{"compound": "Mg3Y2As4", "space_group": "P-43m", "system": "-0.75% biaxial strain in the (001) plane", "method": "LDA", "reciprocal of the direction-averaged inverse hole effective mass [mₑ]": 0.430, "strain energy [meV per atom]": 0.846, "average in-plane stress (σxx + σyy)/2 (tensile > 0) [GPa]": -0.666}
{"compound": "cubic aluminum phosphide", "method": "GLLB-SC", "reciprocal of the direction-averaged inverse hole effective mass [mₑ]": 0.393}
{"compound": "ordered Sc0.8In0.2N", "space_group": "Immm", "method": "LDA", "reciprocal of the direction-averaged inverse hole effective mass [mₑ]": 0.468}
{"compound": "Te2V2O9", "space_group": "Fdd2", "method": "GGA-PBE", "remark": "doubtful", "reciprocal of the direction-averaged inverse hole effective mass [mₑ]": 2.791}
{"compound": "LuBaLiTeO6", "space_group": "F-43m", "method": "r²SCAN", "reciprocal of the direction-averaged inverse hole effective mass [mₑ]": 1.085}
{"compound": "Ti2CaSrO6", "space_group": "Cmcm", "system": "under biaxial strain of +1% in the (001) plane", "method": "GGA-PBEsol", "remark": "doubtful", "reciprocal of the direction-averaged inverse hole effective mass [mₑ]": 1.664}
{"compound": "MgCdZn2Te4", "space_group": "Cm", "system": "+2.25% biaxial strain in the (001) plane", "method": "LDA", "reciprocal of the direction-averaged inverse hole effective mass [mₑ]": 0.177}
{"compound": "Zn5MgSTe5", "space_group": "P3m1", "method": "GGA-PBEsol", "reciprocal of the direction-averaged inverse hole effective mass [mₑ]": 0.261, "G_Hill [GPa]": 19.98, "E_Hill [GPa]": 52.82, "elastic constant C11 [GPa]": 77.38, "elastic constant C12 [GPa]": 36.76}
{"compound": "GeCO4", "space_group": "C2", "method": "r²SCAN", "reciprocal of the direction-averaged inverse hole effective mass [mₑ]": 3.891}
{"compound": "Ti2ZrBa3O9", "space_group": "Pmm2", "method": "GLLB-SC", "remark": "doubtful", "reciprocal of the direction-averaged inverse hole effective mass [mₑ]": 1.577}
{"compound": "InNa5Se2S2", "space_group": "P21", "system": "+1% strain along the [001] axis, no transverse cell relaxation", "method": "GGA-PBEsol", "reciprocal of the direction-averaged inverse hole effective mass [mₑ]": 0.560, "strain energy [meV per atom]": 0.155, "σ_uniaxial (tensile > 0) [GPa]": 0.413}
{"compound": "SnTiPb2O6", "space_group": "Pmm2", "system": "under biaxial strain of -1.5% in the (100) plane", "method": "GGA-PBE", "reciprocal of the direction-averaged inverse hole effective mass [mₑ]": 0.572, "strain energy [meV per atom]": 3.857, "average in-plane stress (σxx + σyy)/2 (tensile > 0) [GPa]": -2.837}
{"compound": "ordered Hf0.5Zr0.5S2", "system": "2D sheet, +1.5% in-plane biaxial strain", "method": "GGA-PBE", "reciprocal of the direction-averaged inverse hole effective mass [mₑ]": 0.271, "strain energy [meV per atom]": 5.008, "mean in-plane stress (σxx + σyy)/2 (negative in compression) [N/m]": 1.339}
{"compound": "SnGeSeTe", "space_group": "Pmn21", "system": "+1.5% strain along the [100] axis, no transverse cell relaxation", "method": "GLLB-SC", "reciprocal of the direction-averaged inverse hole effective mass [mₑ]": 0.209}
{"compound": "cubic perovskite KPbBr3", "space_group": "Pm-3m", "method": "GLLB-SC", "reciprocal of the direction-averaged inverse hole effective mass [mₑ]": 0.191}
{"compound": "H4NF", "space_group": "P63mc", "system": "-1% biaxial strain in the (0001) plane", "method": "r²SCAN", "remark": "doubtful", "reciprocal of the direction-averaged inverse hole effective mass [mₑ]": 7.450}